Formula & Space group & Method & Shear modulus of elasticity [GPa] & Young's modulus (Y) [GPa] \\
\hline
Zr4CN & I4_1md & r²SCAN & 95 & 240 \\